r²SCAN+U+rVV10 shifted to the HSE06 gap gives Tl₄VBr₇ (thallium vanadium bromide) (No. 12) a refractive index at long wavelengths of 2.19, an electronic permittivity of 4.80, a refractive index at 589 nm of 2.30, a birefringence at long wavelengths of 0.115, a birefringence at 589 nm of 0.152 and an onset of direct absorption at 1 per μm of 1.84 eV.

r²SCAN shifted to the HSE06 gap gives MgMnHfS4 (Imma) a refractive index at long wavelengths of 2.48, an electronic permittivity of 6.14, a refractive index at 589 nm of 2.72, a birefringence at long wavelengths of 0.108, a birefringence at 589 nm of 0.193 and an onset of direct absorption at 1 per μm of 2.40 eV.

r²SCAN shifted to the HSE06 gap gives Ba₂OsO₆ (barium osmium oxide) (No. 225) a refractive index at long wavelengths of 2.39, an electronic permittivity of 5.73, a refractive index at 589 nm of 2.68, an onset of direct absorption at 1 per μm of 2.60 eV, a theoretical onset above band gap of 0.36 eV and an onset of direct absorption at 10 per μm of 2.78 eV.

r²SCAN+U shifted to the HSE06 gap predicts that MnCmO₃ (No. 62) has a refractive index at long wavelengths of 2.36, an electronic permittivity of 5.59, a refractive index at 589 nm of 2.54, a birefringence at long wavelengths of 0.112, a birefringence at 589 nm of 0.199 and an onset of direct absorption at 1 per μm of 2.57 eV.